According to PBE, tetragonal Au1 B1 S2 (I-42d, No. 122) has a density of 6.905 g cm⁻³, an average nearest-neighbour interatomic distance of 2.105 angstrom, an a of 5.387 angstrom, a lattice constant c of 9.012 angstrom and an average of the 4 shortest interatomic distances from the Au site of 2.522 angstrom. According to PBEsol, tetragonal Ag1 Cu1 Mn2 Sb2 (P-4m2, No. 115) has an a of 3.947 angstrom, a lattice constant c of 6.772 angstrom, a density of 8.260 g cm⁻³, an average nearest-neighbour interatomic distance of 2.698 angstrom, a shortest center-to-vertex distance in the Ag coordination polyhedron of 2.791 angstrom and a first-shell Ag bond distance (max.) of 2.900 angstrom.